First-principles data

| compound | symmetry | case | functional | remark | result |
|---|---|---|---|---|---|
| In0.5Ga0.5As(110) with an overlayer of Al2O3 | - | Al atom (bonded to 4 O at 1.75 to 1.96 Å and 1 As at 2.53 Å; 1.7 Å into the amorphous Al2O3 from the interface) in a stack | PBEsol ΔSCF on HSE06 geometries | atoms' shifts narrowly missed their lab check; one small model of the interface; the alloy is an ordered stand-in; the frozen core made Al's shifts 12% off in test molecules | Al 2p BE shift (reference: mean peak position inside the amorphous Al2O3 film) -0.77 eV; initial-state Al 2p core-level shift with respect to the average line position inside the a-Al2O3 0.06 eV; final-state term of ΔEB(Al 2p) relative to the mean line inside the a-Al2O3 -0.83 eV |
| amorphous Al2O3 between Pt(111) electrodes | - | Al atom (bonded to 6 O at 1.86 to 2.12 Å; 3.4 Å into the amorphous Al2O3 from the electrode's outer plane) in a stack | LAK ΔSCF on r2SCAN geometries | atoms' shifts narrowly missed their lab check; one small model of the interface; the shift's zero is unsure by a few tenths of an eV; the frozen core made Al's shifts 12% off in test molecules | core-level shift (CLS) of Al 2p from its mean binding energy in amorphous Al2O3 between 3 and 5.5 Å from the metal 0.36 eV |
| AlN (aluminium nitride) | - | Ge–N defect pair (Ge_Al–N_i), charge 0, atom: Al with 5 N at 1.91 to 2.03 Å, 2.0 Å from the defect | PBEsol ΔSCF on r2SCAN geometries | such values missed their lab check, which had only other elements | ΔBE(Al 2p) vs. defect-free bulk 0.09 eV |
| Al2SiO5 on GaN(0001) | - | Al atom (bonded to 4 O at 1.68 to 1.81 Å; 4.1 Å into the amorphous Al2SiO5 from the interface at the N face (000-1) of GaN) in a stack | PBEsol ΔSCF on HSE06 geometries | atoms' shifts narrowly missed their lab check; one small model of the interface; the frozen core made Al's shifts 12% off in test molecules | Al 2p BE shift (reference: mean peak position inside the amorphous Al2SiO5 film) -0.40 eV; initial-state Al 2p core-level shift with respect to the average line position inside the a-Al2SiO5 -0.43 eV; final-state term of ΔEB(Al 2p) relative to the mean line inside the a-Al2SiO5 0.03 eV |
| Al2O3 on Al0.25Ga0.75N(0001) | - | Al atom (bonded to 3 O at 1.75 to 1.85 Å and 1 Al at 2.66 Å; 1.7 Å from the defect's centre; 4.6 Å into the amorphous Al2O3 from the interface at the Ga face (0001) of Al0.25Ga0.75N) at an O vacancy (charge 0; 4.8 Å into the amorphous Al2O3 from the interface at the Ga face (0001) of Al0.25Ga0.75N) in a stack | r2SCAN ΔSCF on HSE06 geometries | atoms' shifts narrowly missed their lab check; one small model of the interface; the glass has partly ordered; atoms move off their sites; the frozen core made Al's shifts 12% off in test molecules | Al 2p chemical shift relative to the same atom in the absence of the defect -1.05 eV |
| all-amorphous Al2O3-on-InGaZn4O7 stack | - | Al atom (bonded to 4 O at 1.81 to 2.05 Å and 1 N at 1.90 Å; bonded to the added N; 2.1 Å into the amorphous Al2O3 from the interface) at an O vacancy with added NH (charge 0; at the interface) in a stack | HSE06 ΔSCF | atoms' shifts narrowly missed their lab check; one small model of the interface; includes a wider rearrangement of the stack; atoms move off their sites; the frozen core made Al's shifts 12% off in test molecules | Al 2p chemical shift relative to the same atom in the absence of the defect -0.43 eV |
| amorphous ZrO2 on amorphous Al2O3 | - | Al atom (bonded to 1 H at 1.61 Å and 4 O at 1.79 to 1.96 Å; bonded to the added H; 1.1 Å into the amorphous Al2O3 from the interface) at interstitial H (charge -1; 2.0 Å into the amorphous Al2O3 from the interface) in a stack | r2SCAN ΔSCF on HSE06 geometries | atoms' shifts narrowly missed their lab check; one small model of the interface; includes a wider rearrangement of the stack; the frozen core made Al's shifts 12% off in test molecules | Al 2p core-electron binding energy shift (ΔCEBE), zeroed at the interior average of the amorphous Al2O3 film without the defect -0.73 eV |
| (001)Ge/Al2O3 structure | - | Al atom (bonded to 5 O at 1.77 to 2.10 Å; 2.0 Å into the amorphous Al2O3 from the interface) in a stack | HSE06 ΔSCF | atoms' shifts narrowly missed their lab check; one small model of the interface; the frozen core made Al's shifts 12% off in test molecules | Al 2p BE shift (reference: mean peak position inside the amorphous Al2O3 film) 0.00 eV |
| orthorhombic-phase (100) Hf0.5Zr0.5O2 on top of a-Al2O3 | - | Al atom (bonded to 5 O at 1.77 to 1.95 Å; 4.9 Å into the amorphous Al2O3 from the interface) in a stack | PBEsol ΔSCF on HSE06 geometries | atoms' shifts narrowly missed their lab check; one small model of the interface; the alloy is an ordered stand-in; the frozen core made Al's shifts 12% off in test molecules | Al 2p BE shift (reference: mean peak position inside the amorphous Al2O3 film) -0.07 eV; initial-state Al 2p core-level shift with respect to the average line position inside the a-Al2O3 -0.06 eV; final-state term of ΔEB(Al 2p) relative to the mean line inside the a-Al2O3 -0.01 eV |
| all-amorphous Al2O3-on-InGaZnO4 stack | - | Al atom (bonded to 4 O at 1.76 to 1.81 Å; 3.1 Å from the defect's centre; 1.2 Å into the amorphous Al2O3 from the interface) at an O vacancy (charge 0; 2.0 Å into the amorphous Al2O3 from the interface) in a stack | HSE06 ΔSCF | atoms' shifts narrowly missed their lab check; one small model of the interface; includes a wider rearrangement of the stack; the frozen core made Al's shifts 12% off in test molecules; not converged with the cell's size | Al 2p core-electron binding energy shift (ΔCEBE), zeroed at the interior average of the amorphous Al2O3 film without the defect 0.45 eV |
| α-aluminium oxide | R-3c, no. 167 | Cl–O defect pair (Cl_O–O_i), charge -1, atom: Al with 5 O at 1.79 to 2.04 Å and 1 Cl at 2.16 Å, 2.2 Å from the defect | PBEsol ΔSCF on r2SCAN geometries | such values missed their lab check, which had only other elements | ΔBE(Al 2p) vs. defect-free bulk -0.48 eV |
| amorphous Al2O3 capacitor with W(110) electrodes and 6.2 excess O atoms per nm² | - | Al atom (bonded to 5 O at 1.80 to 1.93 Å; 3.0 Å into the amorphous Al2O3 from the electrode's outer plane) in a stack | r2SCAN ΔSCF | atoms' shifts narrowly missed their lab check; one small model of the interface; the stack has a lower, rebuilt form; the shift's zero is unsure by a few tenths of an eV; the frozen core made Al's shifts 12% off in test molecules | core-level shift (CLS) of Al 2p from its mean binding energy in amorphous Al2O3 between 3 and 5.5 Å from the metal -0.55 eV |
| amorphous Al2O3 between TaN(001) electrodes with 4.8 more O per nm² | - | added Al atom (bonded to 1 O at 1.76 Å and 3 N at 1.83 to 2.00 Å; 0.3 Å outside the electrode's outer plane) at Al on Ta's site (0.3 Å outside the electrode's outer plane) in a stack | LAK ΔSCF on r2SCAN geometries | atoms' shifts narrowly missed their lab check; one small model of the interface; the stack has a lower, rebuilt form; the shift's zero is unsure by a few tenths of an eV; the frozen core made Al's shifts 12% off in test molecules | Al 2p CLS vs. the mean BE 3–5.5 Å from the metal in defect-free a-Al2O3 -1.03 eV |
| amorphous Al2O3 between Ru(0001) electrodes | - | Al atom (bonded to 4 O at 1.74 to 1.90 Å and 1 Ru at 3.08 Å; 2.4 Å into the amorphous Al2O3 from the electrode's outer plane) in a stack | r2SCAN ΔSCF | atoms' shifts narrowly missed their lab check; one small model of the interface; the stack has a lower, rebuilt form; the shift's zero is unsure by a few tenths of an eV; the frozen core made Al's shifts 12% off in test molecules | core-level shift (CLS) of Al 2p from its mean binding energy in amorphous Al2O3 between 3 and 5.5 Å from the metal -0.78 eV |
| GaN(0001) with an overlayer of Al2O3 | - | Al atom (bonded to 3 O at 1.78 to 1.82 Å and 1 Al at 2.58 Å; 1.8 Å from the defect's centre; 1.9 Å into the amorphous Al2O3 from the interface at the Ga face (0001) of GaN) at an O vacancy (charge 0; 2.7 Å into the amorphous Al2O3 from the interface at the Ga face (0001) of GaN) in a stack | HSE06 ΔSCF | atoms' shifts narrowly missed their lab check; one small model of the interface; the glass has partly ordered; the frozen core made Al's shifts 12% off in test molecules | Al 2p chemical shift relative to the same atom in the absence of the defect -1.18 eV |
| pseudomorphic Al0.25Ga0.75N on GaN(0001) | - | Al atom (bonded to 1 H at 1.76 Å and 4 N at 1.93 to 2.00 Å; bonded to the added H; 0.9 Å into the Al0.25Ga0.75N from the interface at the N face (000-1) of GaN) at interstitial H (charge -1; 0.3 Å into the Al0.25Ga0.75N from the interface at the N face (000-1) of GaN) in a stack | HSE06 ΔSCF | atoms' shifts narrowly missed their lab check; one small model of the interface; the alloy is an ordered stand-in; the frozen core made Al's shifts 12% off in test molecules | Al 2p chemical shift relative to the same atom in the absence of the defect -0.63 eV |